DFT results

When the (B_Si + B_Si) complex in 3C-silicon carbide (3C polytype, charge -1, spin 1/2, about Cs symmetry, nucleus: Si with 4 C at 1.87 to 1.90 Å, 1.87 Å from the atom with the most spin, mean of 2 alike) is calculated with hybrid DFT (HSE06), the site spin magnetisation (Voronoi-cell integration) is 0.011 electrons, the s-projected spin magnetization within the atom's PAW sphere is -0.003 electrons, the p-orbital spin population in the atom's PAW sphere is -0.006 electrons and the d contribution to the site's PAW-sphere spin magnetisation is 0.011 electrons.

We ran r²SCAN on HSE06 geometries on the (Ge_Si + Au_Si) complex in silicon (charge 0, spin 3/2, about C3v symmetry, nucleus: Au with 3 Si at 2.42 Å and 1 Ge at 2.52 Å, part of the defect and with the most spin) (remark: the ground state is unsure) and found that its site spin magnetisation (Voronoi-cell integration) is 0.501 electrons.

We ran DD-PBE0 on HSE06 geometries on the point defect Ca_Hf in monoclinic hafnia (charge -1, spin 1/2, about C1 symmetry, nucleus: Hf with 7 O at 2.04 to 2.20 Å, 2.09 Å from the atom with the most spin) (remark: this charge is never the stable one) and found that its site spin magnetisation (Voronoi-cell integration) is -0.016 electrons.

We ran PBEsol on HSE06 geometries on the (P_Si + N_O) complex in hafnium orthosilicate (space group I41/amd) (charge +1, spin 1/2, about Cs symmetry, nucleus: Hf with 7 O at 2.11 to 2.42 Å and 1 N at 2.32 Å, 2.32 Å from the atom with the most spin) and found that its site spin magnetisation (Voronoi-cell integration) is -0.010 electrons.